DFT results

UAm₂N₄ in Pbam
functional: hybrid DFT (HSE06)
theoretical band-gap energy: 0.96 eV

CuP2Se6 in C2/c
functional: r2SCAN+rVV10
theoretical band-gap energy: 0.00 eV

Cs₂RbCmF₆ in Fm3̄m
functional: DFT (r2SCAN)
theoretical band-gap energy: 3.90 eV

Li6Pt2Cu in R-3m
functional: DFT (r2SCAN)
theoretical band-gap energy: 0.00 eV

CaMgSc₄S₈ in R3m
functional: hybrid DFT (HSE06)
theoretical band-gap energy: 3.16 eV

Gd₂Y₂CBr₅ in C2/m
functional: hybrid DFT (HSE06)
theoretical band-gap energy: 0.00 eV

RaPuO₄(OH)·H₂O in P1̄
functional: hybrid DFT (HSE06)
theoretical band-gap energy: 3.64 eV

ordered Sn₀.₁₂₅Ge₀.₈₇₅Te in R3m
functional: hybrid DFT (HSE06)
theoretical band-gap energy: 0.55 eV

ordered TiI₀.₅Br₀.₅Cl in Pmn2₁
functional: hybrid DFT (HSE06)
theoretical band-gap energy: 2.59 eV

TlHgICl₂ in P2₁/m
functional: hybrid DFT (HSE06)
theoretical band-gap energy: 3.40 eV

CeBiO₂Cl₂ in P4mm
functional: hybrid DFT (HSE06)
theoretical band-gap energy: 2.14 eV

Rb3SbSe4 in I-43m
functional: hybrid DFT (HSE06)
theoretical band-gap energy: 2.57 eV

In₁₂Ga₄Ir₂O₁₅ in Pnn2
functional: hybrid DFT (HSE06)
theoretical band-gap energy: 2.39 eV

C11H16O8 in P21
functional: hybrid DFT (HSE06)
theoretical band-gap energy: 4.20 eV

Mn₂Rh₅SiB₂ in P4/mbm
functional: DFT (r2SCAN)
theoretical band-gap energy: 0.00 eV

Ru₂GeAs in Pmc2₁
functional: hybrid DFT (HSE06)
theoretical band-gap energy: 0.00 eV